DFT results

Crystal & System & Method & Remark & Stable charge with the Fermi level at the VBM of Ge [e] & Stable charge with the Fermi level at the CBM of Ge [e] \\
\hline
dangling bond of Ge3≡Ge• type near the Ge(001)/GeO2 interface (model 2) & 2.3 Å into the Ge from interface 1 & HISS & one site in one model; shallow levels aren't counted & 0.00 & -1 \\